| Crystal | Space group | Functional | Shortest Ta nearest-neighbour distance [Å] | Longest Ta bond length in the first coordination shell [Å] |
|---|---|---|---|---|
| Ti2TaNbCo4Al4 | Cm, no. 8 | DFT-r2SCAN | 2.625 | 2.930 |
| HfTaTeSSe2 | Pm | r²SCAN+rVV10 | 2.494 | 2.795 |
| Ba2CaTaO6 | C2/m, no. 12 | DFT-r2SCAN | 1.989 | 1.990 |
| silver tantalate | C2/m, no. 12 | DFT-r2SCAN | 1.831 | 2.229 |
| HfTa2Pt2S10 | C2/m, no. 12 | r²SCAN+D3(BJ) | 2.408 | 2.528 |
| TaNbO5 | Pm | DFT-r2SCAN | 1.929 | 2.175 |